Computed values

Within r2SCAN meta-GGA, an added Si atom (bonded to 5 O at 1.71 to 1.78 Å; 3.4 Å into the monoclinic HfO2(010) from the electrode's outer plane) at Si on Hf's site (3.4 Å into the monoclinic HfO2(010) from the electrode's outer plane) in a stack of monoclinic HfO2(010) between TiN(001) electrodes with 7.5 more O per nm² (remark: one small model of the interface) is found to have a q_Bader(Si) in the ground state of 3.31 e and a number of extra electrons on the core-ionised atom in bands within approximately 1 eV of the Fermi level of 0.01.